Simulation summary

HSE gives HfNb3N4 [I4/mmm] a density of states within about 0.2 eV of the Fermi level of 0.389 states/eV per atom.
r²SCAN predicts that RbSrSb [P4/nmm, tetragonal] (remark: without LO-TO splitting) has a highest zone-center phonon of 139 cm-1.